Compound  Symmetry  System  Theory  Result
LaZnPS  R-3m  (11-20) surface, 6.5 Å film  GGA-PBEsol  electron affinity 3.03 eV
VMnRbBr<sub>6</sub>  P312, trigonal  (11-20)-oriented surface, 6.7 Å film  PET-OMat-S (machine-learned potential)  surface energy 0.07 J/m²